Relaxed structures from a DFT study of F on O's site next to Sc on Hf's site in HfZrO4 (Pc); polar orthorhombic phase, Hf and Zr in alternate (001) planes, on the O site with 2 Hf and 1 Zr at a mean 2.11 Å

They can include metastable forms, forms that only their symmetry keeps from distorting, and reference structures, such as a clean host or a free molecule. Many lattices were held, and may come from another functional. Learned potentials proposed many of the starting structures, and made any amorphous part.

A supercell with the defect (1 F, 23 Hf, 95 O, 1 Sc and 24 Zr atoms, charge +1, net moment 1 μB), relaxed in HSE06:
144
Lattice="-5.2731 -10.1022 5.0861 -5.25 5.0511 -10.1482 5.2808 -5.0511 -10.1641" pbc="T T T"
Zr -0.092 -1.136 -17.847
O -1.389 -4.882 -16.511
O -1.398 0.089 -16.486
F -0.685 -2.226 -15.944
Sc 0.26 -4.033 -15.263
Hf -2.411 -6.213 -15.225
Hf -2.52 -1.138 -15.189
O -3.793 -5.221 -13.968
O -3.83 -0.176 -13.953
O -1.23 0.225 -13.972
O -1.155 -4.866 -13.943
O -1.844 -2.18 -13.456
O -4.537 -7.92 -13.425
O -1.908 -7.228 -13.428
O -4.505 -2.849 -13.441
O 0.756 -2.812 -13.439
Zr -2.76 -8.902 -12.678
Zr -5.398 -6.233 -12.681
Zr -0.136 -6.238 -12.684
Zr -2.745 -3.871 -12.691
Zr -2.8 1.224 -12.675
Zr 2.552 -3.941 -12.644
Zr -0.203 -1.051 -12.647
O -4.055 -10.291 -11.411
O -1.414 -9.928 -11.411
O -4.02 -5.234 -11.412
O 1.235 -5.23 -11.402
O -1.39 -4.867 -11.4
O 3.878 -4.894 -11.395
O -4.036 -0.176 -11.407
O -1.413 0.199 -11.404
O -3.348 -7.913 -10.864
O -5.99 -7.272 -10.887
O -0.718 -7.259 -10.878
O 1.927 -2.865 -10.867
O -3.338 -2.849 -10.884
O -5.982 -2.206 -10.871
O -0.708 -2.195 -10.903
O -3.356 2.214 -10.879
Hf -2.467 -11.302 -10.167
Hf -5.078 -8.919 -10.149
Hf 0.179 -8.934 -10.145
Hf 2.818 -6.254 -10.125
Hf -2.434 -6.227 -10.145
Hf -5.063 -3.877 -10.144
Hf 0.196 -3.864 -10.135
Hf -2.45 -1.182 -10.131
Hf -5.079 1.168 -10.139
O -3.872 -10.319 -8.877
O -1.213 -9.948 -8.889
O -3.817 -5.237 -8.885
O 1.455 -5.229 -8.874
O -6.445 -4.873 -8.888
O -1.183 -4.882 -8.883
O 4.092 -4.857 -8.902
O -3.824 -0.166 -8.89
O -6.462 0.178 -8.888
O -1.182 0.172 -8.886
O -2.026 -12.315 -8.357
O 0.716 -7.927 -8.353
O -1.912 -2.188 -8.357
O -4.562 -7.938 -8.347
O -7.192 -7.211 -8.33
O -1.921 -7.244 -8.347
O 3.366 -7.224 -8.32
O -4.546 -2.87 -8.349
O 0.721 -2.868 -8.342
O -7.193 -2.183 -8.345
O -4.561 2.186 -8.342
Zr -0.158 -11.277 -7.605
Zr -2.786 -8.921 -7.602
Zr 2.487 -8.935 -7.624
Zr -5.41 -6.232 -7.603
Zr -0.15 -6.244 -7.608
Zr -8.044 -3.863 -7.597
Zr -2.779 -3.869 -7.601
Zr 2.49 -3.862 -7.597
Zr -5.414 -1.188 -7.604
Zr -0.143 -1.177 -7.608
Zr -2.788 1.184 -7.586
O -3.98 -0.263 -6.352
O -4.052 -10.265 -6.308
O 1.216 -10.271 -6.346
O -1.419 -9.928 -6.333
O -9.301 -5.219 -6.314
O -4.04 -5.238 -6.33
O 1.209 -5.23 -6.321
O -6.669 -4.866 -6.33
O -1.407 -4.875 -6.33
O -1.39 0.191 -6.32
O -0.732 -12.307 -5.82
O -3.346 -7.901 -5.795
O 1.961 -7.896 -5.801
O -0.705 -7.252 -5.797
O -5.984 -7.245 -5.786
O -3.332 -2.882 -5.773
O 1.922 -2.871 -5.786
O -8.611 -2.835 -5.788
O -5.971 -2.198 -5.787
O -0.719 -2.195 -5.802
O -3.393 2.203 -5.817
Hf 0.202 -13.951 -5.08
Hf -2.454 -11.285 -5.061
Hf 0.193 -8.921 -5.067
Hf -7.7 -6.225 -5.063
Hf -2.448 -6.226 -5.065
Hf -5.074 -3.876 -5.062
Hf 0.159 -3.868 -5.077
Hf -2.445 -1.186 -5.067
Hf -5.073 -8.9 -5.031
O -3.816 -10.276 -3.795
O -1.175 -9.926 -3.812
O -9.093 -5.23 -3.799
O -3.83 -5.24 -3.802
O -6.464 -4.87 -3.801
O -1.198 -4.876 -3.807
O -3.809 -0.178 -3.785
O -1.182 0.164 -3.791
O -1.922 -12.286 -3.272
O -7.193 -7.236 -3.267
O -1.918 -7.242 -3.272
O -4.559 -2.873 -3.263
O 0.696 -2.871 -3.277
O -1.924 -2.183 -3.252
O -4.556 -7.92 -3.25
Zr -2.778 -8.919 -2.513
Zr -5.43 -6.232 -2.516
Zr -0.164 -6.242 -2.519
Zr -2.792 -3.869 -2.527
Zr -0.145 -1.194 -2.514
O -1.404 -9.929 -1.255
O -1.421 -4.875 -1.254
O -4.037 -10.294 -1.243
O -4.059 -5.232 -1.246
O -3.366 -7.91 -0.708
O -6.009 -7.253 -0.699
O -3.362 -2.862 -0.7
O -0.727 -2.199 -0.696
Hf -2.458 -11.274 0.012
Hf -5.09 -8.931 0.016
Hf -2.464 -6.231 0.01
O -3.832 -10.276 1.277
O -3.849 -5.242 1.27
O -4.605 -7.921 1.824
